Simulation summary

r2SCAN, of the electrons alone, at long wavelengths gives monoclinic BiTeO<sub>3</sub>F (space group P2<sub>1</sub>) an optical anisotropy Δn of 0.075 and a refr. index of 2.111.
HSE06, of the electrons alone, at long wavelengths predicts that trigonal NaBCNH<sub>3</sub> (space group P-3m1) has an optical anisotropy Δn of 0.162 and a refr. index of 1.496.
HSE06, of the electrons alone, at long wavelengths gives Na2LuScO4 (space group P2/m) an optical anisotropy Δn of 0.199 and a refr. index of 1.817.
r2SCAN, of the electrons alone predicts that tetragonal KAlBr<sub>4</sub> (space group I4<sub>1</sub>/a) has an optical anisotropy Δn of 0.007 and a refr. index of 1.671.
HSE06, of the electrons alone, at long wavelengths gives tetragonal TlIF<sub>4</sub> (space group I4/mcm) an optical anisotropy Δn of 0.088 and a refr. index of 1.606.
r2SCAN, of the electrons alone, at long wavelengths gives rhombohedral Al<sub>2</sub>SnO(BO<sub>3</sub>)<sub>2</sub> (space group R-3) an optical anisotropy Δn of 0.139 and a refr. index of 1.704.
HSE06, of the electrons alone, at long wavelengths gives NaHg2TaF8 (space group P2/m) an optical anisotropy Δn of 0.220 and a refr. index of 1.461.
r2SCAN, of the electrons alone, at long wavelengths gives rhombohedral KGeBr<sub>3</sub> (space group R3c) an optical anisotropy Δn of 0.025 and a refr. index of 2.052.
Experimentally, K2HfF6 (monoclinic, C2/c) has a refractive index of 1.449 (single crystal, least principal value). r2SCAN, of the electrons alone, at long wavelengths predicts that trigonal K<sub>2</sub>HfF<sub>6</sub> (space group P-3) has an optical anisotropy Δn of 0.016 and a refr. index of 1.456.
As measured, PbBr2 (Pnma) has a refractive index of 2.53 (white light). r2SCAN, of the electrons alone predicts that cubic PbBr<sub>2</sub> (space group Fm-3m) has an optical anisotropy Δn of 0.000 and a refr. index of 2.265.
r2SCAN, of the electrons alone, at long wavelengths gives defect chalcopyrite ZnGa<sub>2</sub>Te<sub>4</sub> (space group I-4) an optical anisotropy Δn of 0.027 and a refr. index of 3.014.
r2SCAN, of the electrons alone, at long wavelengths gives orthorhombic NaAlSiTe<sub>4</sub> (space group I222) an optical anisotropy Δn of 0.459 and a refr. index of 2.563.
r2SCAN, of the electrons alone, at long wavelengths gives NaBrO₂ (sodium bromite) (space group C2/c) an optical anisotropy Δn of 0.339.
r2SCAN, of the electrons alone, at long wavelengths predicts that monoclinic ZrNI (space group C2/c) has an optical anisotropy Δn of 0.496 and a refr. index of 2.388.
r2SCAN, of the electrons alone, at long wavelengths predicts that AgIO3 (space group Pbca) has an optical anisotropy Δn of 0.033 and a refr. index of 2.173.
HSE06, of the electrons alone, at long wavelengths gives orthorhombic KAuO<sub>2</sub> (space group Cmcm) an optical anisotropy Δn of 0.675 and a refr. index of 1.793.